Simulation summary

GGA-PBEsol gives Ni3Co in P63/mmc (-2.4% biaxial strain in the (0001) plane) a strain normal to the (0001) plane of 1.588 %. r2SCAN+D3(BJ) predicts that Sn5SSe5Te4 in P3m1 (-1% biaxial strain in the (0001) plane) has a strain normal to the (0001) plane of 0.974 %. HSE predicts that In4Al3Sb7 in R3m (-1.5% biaxial strain in the (0001) plane) has a strain normal to the (0001) plane of 0.823 %. r²SCAN predicts that Ga$_2$B$_5$N$_6$P in R3m (under biaxial strain of +1% in the (0001) plane) has a strain normal to the (0001) plane of -0.302 %. r²SCAN gives Ge5Si8C in R3m (-3% biaxial strain in the (0001) plane) a strain normal to the (0001) plane of 1.234 %. HSE predicts that delafossite ScCuO$_2$ in R$\bar{3}$m (under biaxial strain of +1.5% in the (0001) plane) has a strain normal to the (0001) plane of -0.756 %. HSE predicts that CuGaSi$_2$O$_6$ in R3 (under biaxial strain of +1% in the (0001) plane) has a strain normal to the (0001) plane of -0.618 %. GGA-PBEsol predicts that Fe$_4$PtNi in P6/mmm (under biaxial strain of +2% in the (0001) plane) has a strain normal to the (0001) plane of -0.656 %. GGA-PBEsol gives Co$_2$CrGaO$_6$ in R3 (under biaxial strain of -0.8% in the (0001) plane) a strain normal to the (0001) plane of 0.871 %. GGA-PBEsol predicts that Co$_3$Cu in P$\bar{6}$m2 (under biaxial strain of +0.8% in the (0001) plane) has a strain normal to the (0001) plane of -0.518 %. r2SCAN+rVV10 gives PbS in P63mc (+1% biaxial strain in the (0001) plane) a strain normal to the (0001) plane of -1.561 %. r2SCAN+D3(BJ) gives NbP$_6$O$_{12}$ in R$\bar{3}$ (under biaxial strain of +2.4% in the (0001) plane) a strain normal to the (0001) plane of -0.075 %. GGA-PBEsol predicts that CsInI3 in R-3, No. 148 ((0001)-plane biaxial strain: +1.5%) has a strain normal to the (0001) plane of -1.639 %. r²SCAN predicts that Pd$_3$Cu$_2$In$_2$ in R$\bar{3}$m (under biaxial strain of +0.5% in the (0001) plane) has a strain normal to the (0001) plane of -0.241 %. rev-vdW-DF2 gives 1T-vanadium ditelluride in P$\bar{3}$m1 (under biaxial strain of +3% in the (0001) plane) a strain normal to the (0001) plane of -3.065 %. r²SCAN predicts that Hf$_2$NiCu$_3$AlGa in P3m1 (under biaxial strain of +1.5% in the (0001) plane) has a strain normal to the (0001) plane of -0.895 %.